formula  symmetry  system  method  remark  result
Ru2Si3  I4/mmm  -  DFT-HSE06  -  D(E) averaged from about 0.2 eV below to about 0.2 eV above EF 0.221 states/eV per atom; spin polarisation near the Fermi level 45.97 %; highest spin moment of any atom 0.726 μ_B
WNbCN  #109  -  DFT-HSE06  -  D(E) averaged from about 0.2 eV below to about 0.2 eV above EF 0.373 states/eV per atom
AlPtRuMn  #216  -  mBEEF  -  D(E) averaged from about 0.2 eV below to about 0.2 eV above EF 0.550 states/eV per atom; average band velocity magnitude at EF 3.168 10⁵ m/s; spin polarisation near the Fermi level 83.86 %; highest spin moment of any atom 3.781 μ_B
Al2InCo3  #123  -  HSEsol  -  D(E) averaged from about 0.2 eV below to about 0.2 eV above EF 0.250 states/eV per atom; G_Hill 123.6 GPa; Hill Young's modulus EH 306.2 GPa; C11 361.8 GPa; C12 97.31 GPa; C13 132.7 GPa
PtRuO4  #65  +2.4% (001) biaxial strain  DFT-r2SCAN  -  D(E) averaged from about 0.2 eV below to about 0.2 eV above EF 0.589 states/eV per atom; strain energy 15.39 meV per atom; mean in-plane stress (negative in compression) 9.239 GPa
In3ZnLa2  #8  -  DFT-r2SCAN  -  D(E) averaged from about 0.2 eV below to about 0.2 eV above EF 0.679 states/eV per atom; orientationally averaged unscreened plasma frequency 2.863 eV; direction-averaged ρλ 22.08 10⁻¹⁶ Ω m²
Al3Ga2PN4  #160  -  HISS  -  D(E) averaged from about 0.2 eV below to about 0.2 eV above EF 0.027 states/eV per atom
SnAl3Ta2  #69  -  DFT (LDA)  -  D(E) averaged from about 0.2 eV below to about 0.2 eV above EF 0.348 states/eV per atom
Co3BeTa2  #166  -  DFT-HSE06  -  D(E) averaged from about 0.2 eV below to about 0.2 eV above EF 0.537 states/eV per atom; G_Hill 107.4 GPa; Hill Young's modulus EH 281.5 GPa; C11 415.6 GPa; C12 160.4 GPa; C13 160.7 GPa
B2 AlNi  #221  -  LDA (VWN)  -  D(E) averaged from about 0.2 eV below to about 0.2 eV above EF 0.408 states/eV per atom; average band velocity magnitude at EF 7.112 10⁵ m/s
Ga2AgTi  #123  fixed ZrAgGa2 cell  OFR2  -  D(E) averaged from about 0.2 eV below to about 0.2 eV above EF 0.481 states/eV per atom; average band velocity magnitude at EF 4.658 10⁵ m/s
InY2La  #25  -  DFT-r2SCAN  -  D(E) averaged from about 0.2 eV below to about 0.2 eV above EF 1.275 states/eV per atom; average band velocity magnitude at EF 2.412 10⁵ m/s; G_Hill 21.77 GPa; Hill Young's modulus EH 55.88 GPa; orientationally averaged unscreened plasma frequency 3.150 eV; direction-averaged ρλ 15.22 10⁻¹⁶ Ω m²
Ti3Si  Cmcm  -  AM05  -  D(E) averaged from about 0.2 eV below to about 0.2 eV above EF 0.924 states/eV per atom
ReIr3  P63/mmc  -  HSE12  doubtful  D(E) averaged from about 0.2 eV below to about 0.2 eV above EF 0.774 states/eV per atom
Ag2TiSc  #51  -  PBEsol+SOC  -  D(E) averaged from about 0.2 eV below to about 0.2 eV above EF 1.119 states/eV per atom; highest spin moment of any atom 0.613 μ_B; largest single-atom μ_orb (magnitude) 0.009 μ_B
BaSr4Ca  P4/mmm  -  DFT-HSE06  -  D(E) averaged from about 0.2 eV below to about 0.2 eV above EF 1.019 states/eV per atom; C11 12.45 GPa; C12 13.11 GPa; C13 9.19 GPa; C33 12.15 GPa; C44 12.26 GPa
Al5N3As2  R3m  -  DFT-r2SCAN  doubtful: this method may have relaxed the cell to another structure than the given one  D(E) averaged from about 0.2 eV below to about 0.2 eV above EF 0.147 states/eV per atom
SnGe  P-3m1  -  DFT-PBEsol  -  D(E) averaged from about 0.2 eV below to about 0.2 eV above EF 0.243 states/eV per atom; average band velocity magnitude at EF 4.468 10⁵ m/s; orientationally averaged unscreened plasma frequency 2.670 eV; basal-plane Drude plasma energy ħω_p 2.943 eV; intraband plasma energy for polarisation parallel to the c axis 2.015 eV; direction-averaged ρλ 38.42 10⁻¹⁶ Ω m²
Au2Cu  P4/nmm  -  AM05  -  D(E) averaged from about 0.2 eV below to about 0.2 eV above EF 0.292 states/eV per atom
W2TiTa  #44  -  DFT (LDA)  -  D(E) averaged from about 0.2 eV below to about 0.2 eV above EF 0.922 states/eV per atom; average band velocity magnitude at EF 4.179 10⁵ m/s
ZnBe5  #216  -  DFT (LDA)  -  D(E) averaged from about 0.2 eV below to about 0.2 eV above EF 0.112 states/eV per atom; G_Hill 112.5 GPa; Hill Young's modulus EH 261.0 GPa; C11 270.8 GPa; C12 56.65 GPa; C44 116.2 GPa
Ta2NbTiN4  Pmm2  on the lattice of Ta2NbVN4  DFT-r2SCAN  -  D(E) averaged from about 0.2 eV below to about 0.2 eV above EF 0.436 states/eV per atom
ordered In2S1.5Se0.5Te  #160  fixed Sb4S3SeTe2 cell  rVV10  -  D(E) averaged from about 0.2 eV below to about 0.2 eV above EF 0.206 states/eV per atom
Rh2HfSc2  #164  -  DFT (LDA)  -  D(E) averaged from about 0.2 eV below to about 0.2 eV above EF 0.685 states/eV per atom